DFT results

Formula  System  Theory  Remark  Result
a free-standing (111) film of 5 cation layers cut from polar orthorhombic (Pca21) ZrO2  polar axis c, with 1 × (O replaced by N on the positive face and H⁺ added on the negative face) per 46 Å² cell  r2SCAN+rVV10  not checked against measurements  surface energy γ (mean of both faces, relative to the crystal and free NH3 and H2O at 0 K) 1.69 J/m²; energy above the monoclinic bulk (space group P21/c), with NH₃ and H₂O referenced to the free molecules at 0 K 516.8 meV per cation; energy of the uncleaved crystal above the bulk monoclinic phase (space group P21/c) 34.8 meV per cation; E(modified film + released H₂O) − E(bare film + consumed NH₃), per pair of charges added to the faces 0.565 eV
unsupported 5-cation-layer HfO₂ (111) slab cleaved from the monoclinic P21/c phase  double-sided NH₃ adsorption, 1 per side per 49 Å² cell  one-shot HSE06 on r2SCAN+rVV10 orbitals and geometries  not checked against measurements  surface energy γ (mean of both faces, relative to the crystal and free NH3 at 0 K) 0.90 J/m²; energy with respect to the bulk monoclinic (P21/c) phase and isolated NH₃ at 0 K 274.1 meV per cation; adsorption energy per NH₃ relative to the bare film (negative if favorable) -1.356 eV
unsupported (110) nanosheet comprising 6 cationic layers of t-Hf₀.₅Zr₀.₅O₂ (P42/nmc)  Miller indices referred to a 3.6 × 3.6 × 5.2 Å cell, alternating Hf and Zr planes, 2 O each replaced by 2 F per surface per 26 Å² cell  r2SCAN+rVV10  not checked against measurements; it may have no barrier to the lower form; only metastable  surface energy γ (mean of both faces, relative to the crystal and free HF and H2O at 0 K) -1.37 J/m²; energy above the monoclinic bulk (space group P21/c), with HF and H₂O referenced to the free molecules at 0 K -278.0 meV per cation; ΔE_rxn per O exchanged for 2 F (clean-slab reference, HF consumed, H₂O formed, negative if favored) -2.913 eV; relative energy (vs. this slab's lowest-energy structure found) 60 meV per cation; size of the vacuum-level shift from one face to the other 0.00 eV; IE shift vs. bare film (from bulk E_v, avg. of both faces) 0.15 eV